Calculated properties

Cu2Ba2O3 (100) surface (space group C2/m), terminated by O over Ba, from the bulk band edges
functional: HSE06
E_vac − E_CBM: 0.97 eV

Ga2SrTe4 (011) surface (space group Cccm), terminated by 2 Te over SrGa2, from the bulk band edges
functional: HSE06
IP: 5.77 eV

NiGe (0001) surface (space group P63/mmc), terminated by Ni over Ge
functional: r2SCAN
vacuum work function: 4.49 eV

Cd3Tm (110) surface (space group Cmcm), terminated by Cd over Cd and Cd
functional: r2SCAN
surface formation energy: 0.83 J m⁻²